| compound | system | theory | remark | binding energy (positive if bound) relative to interstitial F 4.5 Å into the β-Ga2O3 (Fermi level at the CBM of β-Ga2O3) [eV] |
|---|---|---|---|---|
| an O vacancy with added F near the interface of amorphous Al2O3 on β-Ga2O3(-201) | 0.7 Å into the amorphous Al2O3 from interface 2 | r2SCAN | one site in one model; not checked against measurements | 3.77 |